Relaxed structures from a DFT study of randomly placed Br atoms on Rh sites in Rh (Fm-3m); 2.9 per 100 lattice sites

They can include metastable forms, forms that only their symmetry keeps from distorting, and reference structures, such as a clean host or a free molecule. Many lattices were held, and may come from another functional. Learned potentials proposed many of the starting structures, and made any amorphous part.

A periodic cell (6 Br and 202 Rh atoms), relaxed in PBEsol with the lattice free:
208
Lattice="3.7914 -9.4732 9.4729 3.7892 -7.5817 -11.3697 13.2588 5.6815 0.002" pbc="T T T"
Rh 11.4 -5.67 -9.482
Rh 9.484 -3.771 -9.458
Rh 13.226 -3.747 -9.476
Rh 17.071 -3.749 -9.468
Rh 15.148 -1.888 -9.469
Rh 5.628 -7.535 -9.449
Rh 7.563 -5.641 -9.407
Rh 3.784 -7.56 -7.559
Rh 7.587 -7.55 -7.55
Rh 11.376 -7.584 -7.559
Rh 5.695 -5.673 -7.581
Rh 9.488 -5.676 -7.568
Rh 7.589 -3.776 -7.574
Rh 11.367 -3.78 -7.57
Rh 13.254 -1.883 -7.573
Rh 15.148 0.013 -7.563
Rh 5.659 -9.458 -7.535
Rh 9.508 -9.468 -7.536
Rh 13.217 -5.693 -7.537
Rh 17.087 -5.714 -7.527
Rh 15.147 -3.747 -7.531
Rh 5.689 -11.379 -5.664
Rh 9.477 -11.37 -5.679
Rh 7.587 -9.468 -5.692
Rh 11.376 -9.478 -5.67
Rh 5.692 -7.579 -5.681
Rh 9.475 -7.577 -5.676
Rh 13.255 -7.587 -5.67
Rh 17.054 -7.593 -5.668
Rh 3.824 -5.67 -5.722
Rh 7.584 -5.677 -5.676
Rh 11.358 -5.687 -5.667
Rh 15.151 -5.697 -5.679
Rh 5.691 -3.787 -5.699
Rh 9.478 -3.792 -5.685
Rh 13.247 -3.796 -5.676
Rh 17.056 -3.799 -5.665
Rh 7.595 -1.906 -5.717
Rh 11.36 -1.899 -5.69
Rh 15.153 -1.907 -5.704
Rh 13.22 0.014 -5.72
Rh 9.47 -13.252 -3.795
Rh 7.582 -11.366 -3.789
Rh 11.357 -11.356 -3.786
Rh 15.154 -11.367 -3.784
Rh 5.699 -9.488 -3.786
Rh 9.479 -9.479 -3.789
Rh 13.256 -9.475 -3.789
Rh 17.048 -9.471 -3.784
Rh 3.837 -7.621 -3.789
Rh 7.583 -7.585 -3.793
Rh 11.367 -7.584 -3.781
Rh 15.155 -7.584 -3.784
Rh 18.946 -7.584 -3.784
Rh 5.686 -5.689 -3.802
Rh 9.476 -5.693 -3.792
Rh 13.261 -5.69 -3.787
Rh 17.048 -5.693 -3.783
Rh 3.823 -3.808 -3.846
Rh 7.582 -3.805 -3.807
Rh 11.35 -3.804 -3.786
Rh 15.155 -3.795 -3.793
Rh 5.727 -1.882 -3.841
Rh 9.473 -1.908 -3.8
Rh 13.208 -1.944 -3.793
Rh 7.583 -0.042 -3.848
Rh 11.374 -0.008 -3.8
Rh 13.197 1.924 -3.808
Br 15.141 -0.159 -3.705
Br 3.627 -2.143 -1.966
Rh 7.575 -17.022 -1.897
Rh 9.436 -15.116 -1.896
Rh 11.364 -13.254 -1.889
Rh 7.576 -13.247 -1.893
Rh 15.157 -13.205 -1.858
Rh 5.692 -11.372 -1.894
Rh 9.474 -11.365 -1.893
Rh 13.257 -11.359 -1.89
Rh 17.056 -11.344 -1.893
Rh 7.584 -9.475 -1.895
Rh 11.369 -9.47 -1.889
Rh 15.156 -9.468 -1.896
Rh 18.943 -9.459 -1.891
Rh 5.697 -7.596 -1.892
Rh 9.472 -7.585 -1.896
Rh 13.261 -7.578 -1.895
Rh 17.048 -7.577 -1.893
Rh 3.841 -5.701 -1.868
Rh 7.59 -5.709 -1.901
Rh 11.363 -5.695 -1.894
Rh 15.153 -5.688 -1.896
Rh 1.826 -3.833 -1.891
Rh 5.743 -3.827 -1.895
Rh 9.462 -3.807 -1.898
Rh 13.251 -3.811 -1.89
Rh 17.057 -3.808 -1.891
Rh 15.148 -1.953 -1.855
Rh 7.583 -1.891 -1.915
Rh 11.352 -1.941 -1.901
Rh 9.504 -0.05 -1.892
Rh 5.724 -0.019 -1.931
Rh 13.192 -0.016 -1.863
Rh 11.341 1.897 -1.873
Rh 13.237 3.798 -1.908
Br 3.972 0.212 -0.061
Rh 7.569 -15.133 0.005
Rh 9.47 -13.244 0.005
Rh 7.583 -11.36 0.001
Rh 11.369 -11.363 0
Rh 15.152 -11.337 0.012
Rh 5.687 -9.482 0.001
Rh 9.479 -9.475 0
Rh 13.264 -9.47 0
Rh 17.058 -9.463 0.001
Rh 3.799 -7.598 0.003
Rh 7.586 -7.593 -0.002
Rh 11.368 -7.582 -0.002
Rh 15.153 -7.573 -0.007
Rh 18.945 -7.573 0.001
Rh 5.708 -5.716 0.008
Rh 9.472 -5.693 -0.002
Rh 13.257 -5.689 -0.001
Rh 17.048 -5.686 -0.008
Rh 3.812 -3.871 0.008
Rh 7.597 -3.818 -0.001
Rh 11.353 -3.806 0.001
Rh 15.15 -3.809 0.004
Rh 1.778 -1.882 -0.002
Rh 5.808 -1.925 0.008
Rh 9.467 -1.918 -0.001
Rh 13.244 -1.927 0.003
Rh 7.579 -0.026 0.036
Rh 11.348 -0.05 -0.011
Rh 15.138 -0.041 -0.014
Rh 9.489 1.89 0.025
Rh 13.229 1.865 -0.013
Rh 5.723 1.96 0.031
Rh 11.363 3.842 -0.034
Rh 7.581 -13.251 1.891
Rh 5.682 -11.351 1.879
Rh 9.474 -11.363 1.891
Rh 13.265 -11.363 1.899
Rh 7.583 -9.473 1.889
Rh 11.372 -9.466 1.888
Rh 15.148 -9.469 1.876
Rh 5.687 -7.587 1.896
Rh 9.478 -7.578 1.891
Rh 13.257 -7.573 1.888
Rh 17.046 -7.57 1.883
Rh 3.788 -5.705 1.902
Rh 7.591 -5.708 1.897
Rh 11.365 -5.684 1.891
Rh 15.15 -5.685 1.887
Rh 1.819 -3.853 1.888
Rh 5.741 -3.833 1.901
Rh 9.473 -3.799 1.898
Rh 13.252 -3.795 1.892
Rh 17.043 -3.789 1.889
Br 3.677 -2.125 1.897
Rh 7.577 -1.923 1.928
Rh 11.352 -1.899 1.898
Rh 15.16 -1.921 1.892
Rh 13.275 -0.071 1.888
Rh 5.753 0.018 1.943
Rh 9.449 -0.04 1.893
Br 11.427 2.004 2.104
Rh 5.675 -13.225 3.74
Rh 7.586 -11.356 3.784
Rh 5.676 -9.469 3.775
Rh 9.477 -9.471 3.768
Rh 13.274 -9.472 3.772
Rh 3.788 -7.576 3.783
Rh 7.575 -7.573 3.772
Rh 11.365 -7.575 3.786
Rh 15.151 -7.574 3.766
Rh 5.688 -5.691 3.793
Rh 9.471 -5.676 3.781
Rh 13.262 -5.673 3.774
Rh 17.034 -5.681 3.772
Rh 3.794 -3.836 3.836
Rh 7.584 -3.797 3.798
Rh 11.367 -3.778 3.781
Rh 15.154 -3.786 3.787
Rh 9.466 -1.901 3.8
Rh 13.258 -1.903 3.795
Rh 11.356 -0.049 3.833
Rh 15.15 -0.026 3.805
Rh 5.639 -11.365 5.628
Rh 7.581 -9.439 5.644
Rh 9.448 -7.567 5.638
Rh 13.306 -7.579 5.633
Rh 11.361 -5.639 5.646
Rh 5.68 -7.573 5.672
Rh 3.791 -5.684 5.686
Rh 7.578 -5.672 5.677
Rh 15.147 -5.66 5.677
Rh 9.472 -3.785 5.683
Rh 13.267 -3.784 5.677
Rh 17.036 -3.778 5.665
Rh 11.366 -1.905 5.7
Rh 15.151 -1.896 5.688
Br 11.519 -7.552 7.442
Rh 5.613 -9.437 7.545
Rh 7.585 -7.531 7.526
Rh 3.782 -7.553 7.571
Rh 9.448 -5.629 7.582
Rh 13.286 -5.639 7.592
Rh 15.16 -3.759 7.57

A periodic cell (6 Br and 202 Rh atoms), relaxed in PBEsol with the lattice free:
208
Lattice="3.7864 -7.5791 -11.371 -11.3671 3.7861 -7.5809 7.5758 11.3625 -3.7852" pbc="T T T"
Rh -3.789 1.893 -20.839
Rh -1.913 3.798 -20.834
Rh -0.012 5.681 -20.832
Rh -1.909 5.675 -18.95
Rh -0.018 7.571 -18.952
Rh -5.7 -1.885 -18.946
Rh -3.797 -0.002 -18.943
Rh -1.921 1.895 -18.932
Rh -3.799 3.784 -18.949
Rh -0.018 3.786 -18.938
Rh 1.871 5.686 -18.923
Rh -7.586 -1.903 -17.058
Rh -5.691 -0.005 -17.054
Rh -3.795 1.884 -17.06
Rh -1.91 3.779 -17.058
Rh -3.805 5.667 -17.062
Rh -0.015 5.668 -17.069
Rh 3.798 5.676 -17.054
Rh -1.923 7.565 -17.074
Rh 1.878 7.559 -17.055
Rh -0.031 9.459 -17.074
Rh -5.698 -3.788 -17.049
Rh -3.805 -1.892 -17.043
Rh -1.909 -0.009 -17.035
Rh 1.898 0.001 -17.041
Rh -0.019 1.895 -17.043
Rh 3.798 1.895 -17.035
Rh 1.892 3.781 -17.048
Rh 5.686 3.784 -17.044
Rh -3.796 -3.796 -15.16
Rh -5.696 -1.902 -15.166
Rh -1.894 -1.889 -15.151
Rh -7.598 -0.008 -15.182
Rh -3.798 -0.005 -15.15
Rh 0.014 0.002 -15.167
Rh 3.793 -0.002 -15.151
Rh -5.697 1.889 -15.176
Rh -1.9 1.897 -15.161
Rh 1.898 1.891 -15.159
Rh -3.809 3.787 -15.181
Rh -0.006 3.773 -15.171
Rh 3.796 3.781 -15.161
Rh 7.583 3.777 -15.151
Rh 11.359 3.785 -15.151
Rh 1.885 5.636 -15.196
Rh -1.907 5.658 -15.185
Rh 5.696 5.668 -15.167
Rh -0.057 7.546 -15.22
Rh -3.809 7.555 -15.179
Rh 3.829 7.578 -15.204
Rh -1.913 9.467 -15.169
Rh 1.841 9.451 -15.222
Rh 0.005 -3.78 -15.142
Rh 1.9 -1.887 -15.146
Rh 5.685 1.892 -15.149
Rh -0.008 -5.683 -13.251
Rh -1.882 -3.791 -13.278
Rh 1.895 -3.783 -13.254
Rh -3.781 -1.924 -13.306
Rh 0.01 -1.893 -13.266
Rh -5.734 0.006 -13.327
Rh -1.861 -0.007 -13.3
Rh 1.896 0.002 -13.263
Rh 5.686 -0.001 -13.26
Rh -7.59 1.891 -13.284
Rh -3.79 1.922 -13.31
Rh 0.007 1.893 -13.271
Rh 3.791 1.891 -13.266
Rh 7.571 1.891 -13.257
Rh -5.703 3.787 -13.284
Rh -1.905 3.766 -13.291
Rh 1.894 3.792 -13.272
Rh 5.692 3.777 -13.265
Rh 9.468 3.785 -13.261
Rh -0.026 5.633 -13.283
Rh 3.82 5.639 -13.264
Rh -3.81 5.659 -13.283
Rh 7.573 5.673 -13.263
Rh -1.889 7.499 -13.323
Rh -5.706 7.562 -13.28
Br 2.048 7.64 -13.307
Rh 5.68 7.557 -13.26
Rh -3.843 9.468 -13.31
Rh -0.014 9.482 -13.296
Rh -1.914 11.419 -13.307
Rh 3.791 -1.881 -13.249
Br -1.906 9.384 -11.622
Rh 1.888 -5.682 -11.369
Rh 0.013 -3.802 -11.368
Rh 3.791 -3.792 -11.367
Rh -1.843 -1.927 -11.383
Rh 1.895 -1.896 -11.371
Rh 5.683 -1.897 -11.368
Rh -7.584 0.001 -11.401
Rh -0.008 0 -11.376
Rh 3.79 -0.007 -11.378
Rh -9.482 1.895 -11.385
Rh -5.74 1.934 -11.372
Rh -1.845 1.925 -11.382
Rh 1.898 1.89 -11.375
Rh 5.678 1.891 -11.369
Rh -7.598 3.796 -11.378
Rh -3.794 3.774 -11.392
Rh 0.015 3.785 -11.374
Rh 3.794 3.78 -11.375
Rh 7.573 3.783 -11.366
Rh -1.897 5.637 -11.413
Rh -5.707 5.674 -11.394
Rh 5.691 5.667 -11.366
Rh 9.458 5.678 -11.374
Rh -3.862 7.543 -11.4
Rh 0.023 7.529 -11.35
Rh 7.574 7.569 -11.371
Rh -5.68 9.477 -11.358
Rh -3.827 11.405 -11.351
Br -3.911 0.055 -11.341
Rh 1.896 5.627 -11.342
Rh 3.826 7.561 -11.315
Rh 1.861 9.523 -11.311
Rh -0.016 11.379 -11.326
Rh -1.887 13.243 -11.348
Rh 1.897 -3.794 -9.478
Rh -3.74 -1.897 -9.451
Rh 0.007 -1.916 -9.488
Rh 3.786 -1.896 -9.486
Rh -5.738 -0.036 -9.464
Rh -1.835 -0.016 -9.454
Rh 1.9 -0.007 -9.487
Rh 5.673 -0.005 -9.482
Rh -7.628 1.906 -9.502
Rh -3.747 1.92 -9.503
Rh 0.006 1.897 -9.465
Rh 3.795 1.891 -9.496
Rh -9.478 3.791 -9.463
Rh -5.72 3.824 -9.505
Rh -1.884 3.81 -9.487
Rh 1.917 3.769 -9.468
Rh 5.68 3.781 -9.479
Rh -3.828 5.649 -9.499
Rh 0.04 5.649 -9.482
Rh -7.582 5.69 -9.461
Rh 3.798 5.677 -9.472
Rh 7.571 5.677 -9.475
Rh -5.687 7.57 -9.472
Rh 1.89 7.571 -9.483
Rh 5.694 7.573 -9.463
Rh 9.46 7.569 -9.481
Rh 3.788 9.458 -9.455
Rh -3.857 9.51 -9.45
Rh 0.05 9.502 -9.424
Rh -1.905 11.384 -9.433
Rh 1.901 11.354 -9.408
Rh -0.041 13.265 -9.42
Br -2.007 7.508 -9.226
Rh -1.872 -1.91 -7.573
Rh 1.896 -1.905 -7.594
Rh -3.742 -0.043 -7.583
Rh 0.015 -0.042 -7.608
Rh 3.787 -0.008 -7.595
Br -5.506 1.944 -7.613
Rh -1.922 1.9 -7.602
Rh 1.942 1.898 -7.625
Rh 5.67 1.884 -7.59
Rh -7.625 3.817 -7.564
Rh -3.762 3.834 -7.562
Rh 0.011 3.811 -7.599
Rh 3.799 3.792 -7.581
Rh -5.711 5.664 -7.571
Rh 1.909 5.679 -7.574
Rh 5.675 5.679 -7.59
Rh 3.791 7.571 -7.574
Rh 7.56 7.58 -7.59
Rh 5.677 9.465 -7.564
Rh -0.001 11.371 -7.555
Rh 3.798 11.355 -7.553
Rh -1.871 5.646 -7.522
Rh -3.852 7.578 -7.523
Rh 0.052 7.574 -7.529
Rh -1.891 9.52 -7.533
Rh 1.91 9.459 -7.544
Rh 0.005 -1.887 -5.678
Rh -1.915 -0.043 -5.669
Rh 1.918 -0.036 -5.695
Br 0.04 1.872 -5.714
Rh 3.77 1.893 -5.688
Rh -1.916 3.828 -5.654
Rh 1.94 3.827 -5.672
Rh -3.806 5.692 -5.661
Rh 0.023 5.668 -5.66
Rh 3.803 5.691 -5.678
Rh 1.909 7.576 -5.665
Rh 5.674 7.577 -5.678
Rh 3.79 9.466 -5.676
Rh 7.572 9.465 -5.669
Rh 5.683 11.357 -5.666
Rh -3.732 1.885 -5.63
Rh -5.695 3.818 -5.64
Rh -5.68 1.893 -3.792
Rh 3.794 3.797 -3.778
Rh 1.906 5.689 -3.774
Rh 3.789 7.579 -3.781
Rh 5.672 9.481 -3.78
Rh -0.005 -0.025 -3.744
Rh -1.913 1.899 -3.733
Rh 1.928 1.901 -3.745
Rh 0.006 3.83 -3.739
Rh -0.003 1.898 -1.899
Rh 1.899 3.796 -1.883

A periodic cell (6 Br and 202 Rh atoms), relaxed in PBEsol with the lattice free:
208
Lattice="-0.0021 7.575 11.3685 0.0021 -11.3673 7.5821 15.1532 -0.0033 -0.0006" pbc="T T T"
Rh 0.006 -1.9 1.786
Rh 13.24 0.045 1.85
Br 3.918 -1.996 1.879
Rh 7.582 -1.897 1.9
Rh 11.313 -1.899 1.86
Rh 5.728 0.032 1.898
Rh 9.463 0.004 1.892
Rh 1.882 0.077 1.856
Br 13.268 -1.88 3.648
Rh 1.925 -5.687 3.798
Rh 5.717 -5.696 3.797
Rh 9.461 -5.693 3.798
Rh 13.228 -5.63 3.843
Rh 0.01 -3.891 3.801
Rh 3.826 -3.859 3.834
Rh 7.588 -3.799 3.802
Rh 11.318 -3.821 3.804
Rh 5.728 -1.888 3.842
Rh 9.478 -1.894 3.8
Rh 7.589 0.008 3.799
Rh 11.319 0.036 3.803
Rh 3.823 0.063 3.821
Rh 15.143 0.118 3.798
Rh 1.914 1.906 3.798
Rh 5.71 1.896 3.799
Rh 9.463 1.904 3.793
Rh 13.224 1.886 3.797
Br 1.582 -1.848 3.868
Rh 5.706 -7.579 5.694
Rh 9.461 -7.586 5.696
Rh 13.239 -7.576 5.688
Rh 1.905 -7.541 5.747
Rh 3.811 -5.687 5.713
Rh 7.584 -5.69 5.7
Rh 11.345 -5.684 5.706
Rh 15.151 -5.682 5.719
Rh 1.922 -3.83 5.736
Rh 5.702 -3.793 5.698
Rh 9.462 -3.793 5.695
Rh 13.242 -3.816 5.749
Rh 3.836 -1.894 5.711
Rh 7.591 -1.894 5.697
Rh 11.324 -1.896 5.724
Rh 1.913 0.037 5.734
Rh 5.697 0.003 5.696
Rh 9.465 0.005 5.692
Rh 13.242 0.037 5.736
Rh 3.806 1.899 5.709
Rh 7.584 1.896 5.695
Rh 11.35 1.9 5.697
Rh 15.142 1.902 5.71
Rh 1.897 3.759 5.736
Rh 5.698 3.788 5.689
Rh 13.24 3.784 5.686
Rh 15.13 -1.902 5.807
Rh 1.893 -9.474 7.545
Rh 7.591 -11.363 7.579
Rh 5.709 -9.472 7.586
Rh 9.468 -9.472 7.582
Rh 13.235 -9.466 7.573
Rh 3.815 -7.58 7.582
Rh 7.587 -7.579 7.581
Rh 11.348 -7.58 7.583
Rh 15.137 -7.581 7.578
Rh 1.902 -5.681 7.617
Rh 5.705 -5.686 7.584
Rh 9.465 -5.689 7.589
Rh 13.237 -5.697 7.596
Rh 3.813 -3.789 7.59
Rh 7.583 -3.797 7.588
Rh 11.343 -3.793 7.593
Rh 15.15 -3.798 7.601
Rh 1.924 -1.887 7.581
Rh 5.7 -1.894 7.588
Rh 9.458 -1.898 7.592
Rh 13.239 -1.897 7.578
Rh 3.806 0.005 7.591
Rh 7.586 0.002 7.586
Rh 11.353 0.001 7.588
Rh 15.141 0.003 7.599
Rh 1.893 1.899 7.597
Rh 5.697 1.893 7.582
Rh 9.467 1.9 7.578
Rh 13.246 1.902 7.593
Rh 3.801 3.789 7.579
Rh 7.579 3.79 7.574
Rh 11.352 3.793 7.576
Rh 15.145 3.79 7.577
Rh 1.903 -7.623 9.423
Rh 1.905 -3.757 9.448
Rh 3.806 -9.49 9.463
Rh 7.589 -9.463 9.471
Rh 11.353 -9.466 9.468
Rh 15.135 -9.46 9.457
Rh 5.697 -7.583 9.477
Rh 9.465 -7.579 9.482
Rh 13.247 -7.584 9.471
Rh 3.841 -5.677 9.456
Rh 7.579 -5.686 9.484
Rh 11.352 -5.692 9.482
Rh 15.113 -5.684 9.452
Rh 5.697 -3.789 9.478
Rh 9.463 -3.798 9.48
Rh 13.245 -3.804 9.465
Rh 0 -1.9 9.47
Rh 3.799 -1.898 9.472
Rh 7.576 -1.899 9.468
Rh 11.352 -1.902 9.473
Rh 1.908 0 9.466
Rh 5.693 0 9.473
Rh 9.459 -0.001 9.465
Rh 13.247 -0.003 9.488
Rh 3.809 1.886 9.462
Rh 7.581 1.892 9.47
Rh 11.345 1.893 9.469
Rh 15.149 1.893 9.462
Rh 1.894 3.784 9.452
Rh 5.695 3.779 9.466
Rh 9.464 3.782 9.47
Rh 13.245 3.787 9.459
Rh 3.794 5.684 9.479
Rh 7.583 5.678 9.467
Rh 11.353 5.676 9.474
Rh 15.138 5.677 9.459
Br 1.876 -5.871 11.286
Rh 13.231 -1.928 11.321
Rh 0.03 -0.004 11.308
Rh 11.331 -0.011 11.337
Rh 1.901 1.888 11.329
Rh 13.241 1.915 11.311
Rh 3.794 3.747 11.312
Rh 15.146 3.779 11.336
Rh 1.87 5.678 11.316
Rh 5.734 5.686 11.322
Rh 3.838 -7.62 11.382
Rh 7.58 -7.584 11.377
Rh 11.359 -7.578 11.374
Rh 15.103 -7.626 11.384
Rh 5.681 -5.685 11.373
Rh 9.468 -5.688 11.368
Rh 13.259 -5.686 11.373
Rh 3.833 -3.759 11.373
Rh 7.577 -3.791 11.37
Rh 11.354 -3.8 11.364
Rh 15.122 -3.771 11.365
Rh 1.904 -1.925 11.374
Rh 5.706 -1.887 11.362
Rh 9.465 -1.905 11.366
Rh 3.803 -0.003 11.357
Rh 7.579 -0.011 11.366
Rh 5.697 1.884 11.357
Rh 9.464 1.887 11.362
Rh 7.585 3.776 11.36
Rh 11.346 3.781 11.358
Rh 9.46 5.678 11.357
Rh 13.237 5.674 11.361
Rh 3.83 -1.901 13.231
Rh 15.15 -1.941 13.226
Rh 1.895 0.041 13.199
Rh 0.018 1.916 13.229
Rh 3.805 1.898 13.249
Rh 1.891 3.73 13.217
Rh 13.243 3.72 13.215
Rh 9.47 -7.576 13.267
Rh 3.832 -5.677 13.296
Rh 7.584 -5.682 13.259
Rh 11.357 -5.686 13.261
Rh 15.109 -5.685 13.294
Rh 1.902 -3.813 13.253
Rh 5.696 -3.792 13.265
Rh 9.46 -3.804 13.265
Rh 13.242 -3.789 13.259
Rh 7.583 -1.9 13.269
Rh 11.325 -1.933 13.26
Rh 5.696 0 13.258
Rh 9.482 -0.01 13.259
Rh 7.59 1.878 13.256
Rh 11.322 1.91 13.25
Rh 5.734 3.742 13.263
Rh 9.452 3.788 13.261
Br 13.365 -0.032 13.375
Rh 1.897 -5.663 15.144
Br 1.91 -1.72 15.143
Rh 5.707 -5.696 15.171
Rh 9.467 -5.687 15.163
Rh 13.234 -5.701 15.174
Rh 3.826 -3.824 15.158
Rh 7.581 -3.792 15.156
Rh 11.35 -3.803 15.161
Rh 15.114 -3.834 15.162
Rh 13.247 -1.954 15.201
Rh 5.683 -1.9 15.156
Rh 9.467 -1.905 15.16
Rh 3.838 0.034 15.161
Rh 7.581 -0.003 15.159
Rh 11.321 -0.008 15.192
Rh 15.151 0.035 15.208
Rh 5.701 -3.789 17.049
Rh 7.58 -1.902 17.048
Rh 1.891 -3.815 17.062
Rh 9.467 -3.792 17.052
Rh 13.241 -3.805 17.064
Rh 3.84 -1.9 17.075
Rh 11.347 -1.907 17.059
Rh 15.107 -1.914 17.087
Rh 3.794 -3.76 18.916
Rh 11.343 -3.792 18.945
Rh 15.143 -3.789 18.93
